compound; space group; case; theory; remark; defect formation enthalpy ΔHf [eV]
Bi2Pd9Zn; P4/mmm; neutral Zn-on-Pd antisite (ZnPd) (site 4 of 4), relative to the pure elements, supercell of 24 atoms; PET-MAD-S 1.6 (machine-learned potential); -; -0.36
IrNiSe4; C2/m; neutral Ir vacancy (VIr), relative to the pure elements, supercell of 36 atoms; PET-OMat-S (machine-learned potential); doubtful: it includes the strain energy of another functional's geometry; 1.38